Calculated properties

Task: estimate the r2SCAN+SOC result for the (010) surface of V3Mo (Cmcm) (8.4 Å film).
Answer: DOS within ~0.2 eV of E_F 1.242 states/eV per atom

Q: What does PBEsol give for the (001) surface of oP10-CrB4 (8.5 Å thick)?
A: The DOS within ~0.2 eV of E_F is 0.289 states/eV per atom, the degree of spin polarisation around E_F is -1.19 % and the maximum spin magnetic moment on a single atom is 0.694 μ_B.

Q: What does PBEsol give for the (110) surface of manganese nickel nitride (MnNiN2) (I-42d) (9.0 Å thick)?
A: The DOS within ~0.2 eV of E_F is 0.669 states/eV per atom.

Task: estimate the optB86b-vdW result for intermetallic Mg4La2PtCu (Amm2).
Answer: DOS within ~0.2 eV of E_F 0.577 states/eV per atom

Task: estimate the PBEsol result for the (001) surface of intermetallic ScZr2Bi (Cmcm) (8.5 Å thick).
Answer: DOS within ~0.2 eV of E_F 1.216 states/eV per atom

Task: estimate the HISS+SOC result for the (100) surface of intermetallic La2AgCu (Pmn2_1) (7.0 Å thick).
Answer: DOS within ~0.2 eV of E_F 0.762 states/eV per atom

Q: What does vdW-DF3-opt2 give for the (100) surface of Ca2Pt2Pd2P3 (I-4m2) (8.2 Å film)?
A: The DOS within ~0.2 eV of E_F is 0.495 states/eV per atom.

Q: What does r2SCAN give for a (0001)-cut slab of intermetallic Mn3Fe (~12 Å slab cut parallel to {0001} of the hexagonal parent structure, with Sn occupying the outermost Fe sites)?
A: The DOS within ~0.2 eV of E_F is 1.058 states/eV per atom.

Q: What does optPBE-vdW give for a (10-11) film of BaFe2H6 (about 9 Å thick (on the ordered crystal's own axes), with Cl for the outermost H) (remark: doubtful: the cells may differ in a second way, such as a distortion that only some of them made, so their differences needn't come from the stated change)?
A: The DOS within ~0.2 eV of E_F is 0.358 states/eV per atom, the degree of spin polarisation around E_F is -57.00 % and the maximum spin magnetic moment on a single atom is 2.534 μ_B.

Task: estimate the PBEsol result for the (11-20) surface of hafnium indium nitride (Hf2InN) (R3m) (6.4 Å thick).
Answer: DOS within ~0.2 eV of E_F 0.529 states/eV per atom

Q: What does HISS give for the (110) surface of intermetallic Y2PdGa (P4/mmm) (4.9 Å thick) (remark: doubtful)?
A: The DOS within ~0.2 eV of E_F is 0.872 states/eV per atom.

Q: What does HSE06 give for the (100) surface of intermetallic Ba6Au2Al (Fmmm) (8.5 Å thick)?
A: The DOS within ~0.2 eV of E_F is 0.806 states/eV per atom.

Task: estimate the r2SCAN result for the (11-20) surface of intermetallic CoPt2Cu2 (R3m) (6.7 Å thick).
Answer: DOS within ~0.2 eV of E_F 0.574 states/eV per atom, degree of spin polarisation around E_F -32.36 % and maximum spin magnetic moment on a single atom 2.152 μ_B

Task: estimate the r2SCAN+SOC result for the (100) surface of strontium zinc germanide (SrZn2Ge2) (P4/nmm) (6.5 Å thick) (remark: doubtful).
Answer: DOS within ~0.2 eV of E_F 0.415 states/eV per atom

Task: estimate the HSE06 result for the (110) surface of intermetallic TiTaMo2 (P4mm) (11.1 Å thick).
Answer: DOS within ~0.2 eV of E_F 0.691 states/eV per atom

Task: estimate the LDA result for the (110) surface of TaRu2Fe (Fm-3m) (6.5 Å film).
Answer: DOS within ~0.2 eV of E_F 1.010 states/eV per atom, degree of spin polarisation around E_F -11.46 % and maximum spin magnetic moment on a single atom 2.903 μ_B

Q: What does HSE06 give for the (110) surface of intermetallic TiVRuSn (F-43m) (8.9 Å thick)?
A: The DOS within ~0.2 eV of E_F is 0.146 states/eV per atom, the degree of spin polarisation around E_F is 97.71 % and the maximum spin magnetic moment on a single atom is 2.705 μ_B.

Q: What does HSE06 give for the (100) surface of intermetallic ZrPd2Al5 (I4/mmm) (4.1 Å thick)?
A: The DOS within ~0.2 eV of E_F is 0.498 states/eV per atom.

Task: estimate the vdW-DF2 result for the (110) surface of intermetallic Co2CuAl2 (I4/mmm) (8.0 Å thick).
Answer: DOS within ~0.2 eV of E_F 0.661 states/eV per atom, degree of spin polarisation around E_F -37.81 % and maximum spin magnetic moment on a single atom 1.262 μ_B

Q: What does LDA give for the (110) surface of TiPdCuIn (F-43m) (4.4 Å film)?
A: The DOS within ~0.2 eV of E_F is 0.925 states/eV per atom.

Task: estimate the r2SCAN result for the (11-20) surface of Si5C3 (P3m1) (7.9 Å thick).
Answer: DOS within ~0.2 eV of E_F 0.216 states/eV per atom

Q: What does HSE03+SOC give for the (100) surface of intermetallic BaScAu (P4/nmm) (12.0 Å thick)?
A: The DOS within ~0.2 eV of E_F is 0.956 states/eV per atom.

Q: What does vdW-DF3-opt2 give for a (100)-cut slab of intermetallic Ca3Mg2Zn2 (~11 Å thick, indexed on the ordered crystal's axes, outermost Mg replaced by In)?
A: The DOS within ~0.2 eV of E_F is 0.878 states/eV per atom.

Task: estimate the optB88-vdW result for the (100) surface of palladium copper arsenide (Pd7CuAs2) (I4/mmm) (7.9 Å thick).
Answer: DOS within ~0.2 eV of E_F 0.568 states/eV per atom